bare Ru(0001), surface Ru atom (bonded to 9 Ru, and to O of the adsorbate; 0.1 Å above the adsorbate-free surface's top heavy atom; one of 3 alike) beside intact adsorbed Hf(OiPr)4, coverage 0.63 per nm² by PBEsol ΔSCF on r²SCAN+rVV10 geometries (remark: its lab check passed, but had no case like this) => BE(Ru 3d5/2) relative to the Fermi edge with single-line experimental calibration 279.87 eV, XPS chemical shift of Ru 3d5/2 from the substrate component -0.12 eV